Calculated properties

[PET-OMAD-S (machine-learned potential)] Y3CuZn2 (P4/mmm): B0 = 63 GPa
[PET-MAD-S 1.6 (machine-learned potential)] Cd2ZnSeTe2 (I-4m2): elastic tensor component C44 = 25.37 GPa, Poisson's ratio νH in the Hill approximation = 0.315, polycrystalline longitudinal sound velocity = 3.488 km/s, aggregate shear-wave velocity VS = 1.813 km/s, θD from the mean sound velocity = 192.7 K